Computed values

## BaBiCd (space group P-6m2, hexagonal)
r²SCAN+rVV10 results
mass density: 7.13 g cm⁻³
E_compound − E_competing phases: 142 meV per atom
cohesive energy: 2.69 eV/atom
Fermi-level density of states: 0.81 per eV per atom

## Rh2PbBi (space group P-6m2)
DFT-r2SCAN results
mass density: 12.42 g cm⁻³
E_compound − E_competing phases: -1 meV per atom
cohesive energy: 4.17 eV/atom
Fermi-level density of states: 0.46 per eV per atom

## ScCr2Ga (space group Fm-3m)
r²SCAN+rVV10 results
mass density: 5.65 g cm⁻³
E_compound − E_competing phases: 61 meV per atom
cohesive energy: 3.97 eV/atom

## Al2Mg2Se5 (space group P-3m1, trigonal)
r²SCAN+rVV10 results
mass density: 3.97 g cm⁻³
E_compound − E_competing phases: 17 meV per atom
cohesive energy: 3.94 eV/atom

## RbTe (space group P63/mmc, hexagonal)
DFT-PBE results
mass density: 3.75 g cm⁻³
E_compound − E_competing phases: 25 meV per atom
cohesive energy: 2.42 eV/atom
Fermi-level density of states: 0.93 per eV per atom

## KNaO5Ti2 (space group Cm, monoclinic)
DFT-r2SCAN results
mass density: 2.96 g cm⁻³
E_compound − E_competing phases: 39 meV per atom
cohesive energy: 5.71 eV/atom

## AgAs2LiSr2 (space group P-6m2, hexagonal)
r²SCAN+rVV10 results
mass density: 5.07 g cm⁻³
E_compound − E_competing phases: 4 meV per atom
cohesive energy: 3.53 eV/atom

## F6HgMn (space group R-3, rhombohedral)
r²SCAN+U results
mass density: 5.78 g cm⁻³
E_compound − E_competing phases: -85 meV per atom

## matlockite-type bismuth(III) oxybromide
r²SCAN+rVV10 results
mass density: 8.08 g cm⁻³
E_compound − E_competing phases: -90 meV per atom
cohesive energy: 3.59 eV/atom
measured: density = 8.08 g/cm³ (tetragonal, 298 K)

## Cu2ScZr (space group Fm-3m, cubic)
DFT-r2SCAN results
mass density: 6.38 g cm⁻³
E_compound − E_competing phases: 49 meV per atom
cohesive energy: 4.54 eV/atom
Fermi-level density of states: 1.02 per eV per atom

## F3RbTl2 (space group I4/mmm, tetragonal)
r²SCAN+rVV10 results
mass density: 7.19 g cm⁻³
cohesive energy: 3.56 eV/atom

## HLaPdSi (space group P4/nmm, tetragonal)
DFT-r2SCAN results
mass density: 6.59 g cm⁻³
E_compound − E_competing phases: 26 meV per atom
cohesive energy: 4.62 eV/atom
Fermi-level density of states: 0.46 per eV per atom

## LiPbY (space group P63mc, hexagonal), no spin
DFT-r2SCAN results
mass density: 7.01 g cm⁻³
Fermi-level density of states: 0.168 per eV per atom

## Y2Cl3 (diyttrium trichloride) (space group C2/m, monoclinic)
r²SCAN+rVV10 results
mass density: 3.69 g cm⁻³
E_compound − E_competing phases: -61 meV per atom
cohesive energy: 4.76 eV/atom

## Ba2Ge2Se5 (space group Pnma, orthorhombic)
r²SCAN+rVV10 results
mass density: 5.12 g cm⁻³
E_compound − E_competing phases: -10 meV per atom
cohesive energy: 4.21 eV/atom
measured: Ba2Ge2Se5 (orthorhombic): density = 5.113 g/cm³ (calculated from X-ray cell)

## PtTa (space group P4/mmm, tetragonal)
r²SCAN+rVV10 results
mass density: 18.89 g cm⁻³
E_compound − E_competing phases: 195 meV per atom
cohesive energy: 7.73 eV/atom
Fermi-level density of states: 0.77 per eV per atom

## La4O8S3 (space group C222, orthorhombic)
r²SCAN+D4 results
mass density: 5.19 g cm⁻³
E_compound − E_competing phases: 77 meV per atom

## LiRhSr2 (space group Fm-3m, cubic)
DFT-PBEsol results
mass density: 4.63 g cm⁻³
Fermi-level density of states: 0.18 per eV per atom

## LiSc(TeO3)2 (space group R3)
DFT-r2SCAN results
mass density: 4.22 g cm⁻³
E_compound − E_competing phases: 93 meV per atom
cohesive energy: 4.62 eV/atom

## Ca11Sb10 (space group I4/mmm, tetragonal)
r²SCAN+rVV10 results
mass density: 4.47 g cm⁻³
cohesive energy: 3.62 eV/atom
Fermi-level density of states: 0.248 per eV per atom

## Br4HfI2Zr2 (space group Cm, monoclinic)
rev-vdW-DF2 results
mass density: 6.44 g cm⁻³
E_compound − E_competing phases: 32 meV per atom

## TcTi2W4 (space group Amm2, orthorhombic)
DFT-r2SCAN results
mass density: 14.17 g cm⁻³
E_compound − E_competing phases: 29 meV per atom
cohesive energy: 6.98 eV/atom
Fermi-level density of states: 0.57 per eV per atom

## Ag2Cl2O4Sr3 (space group I4/mmm, tetragonal)
DFT-r2SCAN results
mass density: 5.28 g cm⁻³
E_compound − E_competing phases: -5 meV per atom
cohesive energy: 4.29 eV/atom
Fermi-level density of states: 0.12 per eV per atom

## CaMoN2 (space group P63/mmc, hexagonal)
DFT-r2SCAN results
mass density: 6.07 g cm⁻³
E_compound − E_competing phases: -103 meV per atom
cohesive energy: 5.41 eV/atom

## Sc2Au (space group Pnma)
DFT-PBEsol results
mass density: 7.68 g cm⁻³
Fermi-level density of states: 0.80 per eV per atom

## Sr2YN2 (space group P-3m1)
DFT-PBEsol results
mass density: 4.46 g cm⁻³
Fermi-level density of states: 0.17 per eV per atom

## CsLiCdS2 (space group P3m1)
DFT-r2SCAN results
mass density: 3.99 g cm⁻³
E_compound − E_competing phases: 61 meV per atom

## Ge2Se4Ta (space group P3m1, trigonal)
DFT-r2SCAN results
mass density: 5.96 g cm⁻³
E_compound − E_competing phases: 51 meV per atom
cohesive energy: 4.18 eV/atom
Fermi-level density of states: 0.29 per eV per atom

## LaPd2H2 (space group P6/mmm)
DFT-r2SCAN results
mass density: 8.36 g cm⁻³
E_compound − E_competing phases: 61 meV per atom
Fermi-level density of states: 0.27 per eV per atom

## AuCaMg (space group Pnma, orthorhombic)
DFT-r2SCAN results
mass density: 6.15 g cm⁻³
E_compound − E_competing phases: -46 meV per atom
cohesive energy: 3.09 eV/atom
Fermi-level density of states: 0.47 per eV per atom

## GeLi2P2 (space group Fdd2, orthorhombic)
DFT-r2SCAN results
mass density: 2.69 g cm⁻³
cohesive energy: 3.26 eV/atom

## AsNaS2 (space group P21, monoclinic)
DFT-r2SCAN results
mass density: 2.84 g cm⁻³
E_compound − E_competing phases: 7 meV per atom
cohesive energy: 3.17 eV/atom
measured: AsNaS2 (monoclinic, P21/c): density = 2.86 g/cm³ (directly measured density)